Simulation summary

compound & case & functional & remark & result \\
\hline
Ca-doped tetragonal (P42/nmc) Hf$_{0.25}$Zr$_{0.75}$O$_2$ with Ca on 6.25% of cation sites and compensating vacancies on 3.12% of O sites & stress-free, one quasi-random Zr23Hf7Ca2O62 cell & r2SCAN+rVV10 & the tetragonal cell is distorted, and is tetragonal only on average & effective coordination number of Ca 6.7; mean bond length of Ca 2.358 Å; effective coordination number of Zr 6.7; mean bond length of Zr 2.152 Å; effective coordination number of Hf 6.6; mean bond length of Hf 2.126 Å \\
centrosymmetric orthorhombic (Pbcn) HfO$_2$ with Ca dopants on 6.25% and W dopants on 6.25% of the metal sites & stress-free, one quasi-random Hf28Ca2W2O64 cell & r2SCAN+rVV10 & - & effective coordination number of Ca 5.9; mean bond length of Ca 2.266 Å; effective coordination number of Hf 5.7; mean bond length of Hf 2.076 Å; effective coordination number of W 5.5; mean bond length of W 1.908 Å \\
tetragonal P42/nmc Hf$_{0.5}$Zr$_{0.5}$O$_2$ with Ca and W substituting 3.12% and 3.12% of the cations, respectively & stress-free, one quasi-random Hf15Zr15CaWO64 cell & r2SCAN+rVV10 & - & effective coordination number of Ca 7.7; mean bond length of Ca 2.342 Å; effective coordination number of Hf 6.6; mean bond length of Hf 2.138 Å; effective coordination number of Zr 6.6; mean bond length of Zr 2.149 Å \\
antipolar orthorhombic Pbca HfO$_2$ with a calcium cation fraction of 6.25% and a compensating oxygen-vacancy concentration of 3.12% of O sites & clamped to the polar phase's (001) plane at 0% biaxial strain, in its own lowest orientation, one quasi-random Hf30Ca2O62 cell & r2SCAN+rVV10 & - & effective coordination number of Ca 5.8; mean bond length of Ca 2.311 Å; effective coordination number of Hf 6.6; mean bond length of Hf 2.129 Å; effective coordination number of O 3.4; mean bond length of O 2.133 Å \\